Simulation summary

crystal, symmetry, case, theory, result
Mg2HfAu2Ga2, R-3m, -, r2SCAN meta-GGA, lattice parameter a 4.364 Å; lattice parameter c 23.55 Å; volumetric mass density 9.752 g/cm3; average nearest-neighbour interatomic distance 2.681 Å
Co2P, I4/mmm, -, DFT (PBEsol), Θ_D (elastic) 601.4 K
Ti2Se3, P21/m, -, MACE-MPA-0 (machine-learned potential), modulus of rigidity (Hill average) 33.05 GPa; Young's modulus (Voigt–Reuss–Hill average) 82.03 GPa; ν_VRH 0.241; longitudinal sound velocity v_l (polycrystalline) 4.265 km/s; polycrystalline transverse sound velocity 2.492 km/s; Θ_D (elastic) 299.4 K
LaMn2GeSi, I4mm, +0.5% (001) biaxial strain, PBEsol+DMFT, largest lasting magnetic moment of any d shell in the paramagnetic regime 2.166 μ_B; max. d-shell μ_inst 2.769 μ_B